DFT results

CuNi5Se6 (R-3) by MACE-MPA-0 (machine-learned potential) => C44 15.93 GPa, ν (Hill average) 0.411, speed of sound (longitudinal, polycrystalline) 4.254 km s⁻¹, polycrystalline shear wave velocity 1.652 km s⁻¹, θD from elastic constants 221.8 K
V2S3Se, sheet by r²SCAN+rVV10 => maximum spin magnetic moment on a single atom 1.080 μ_B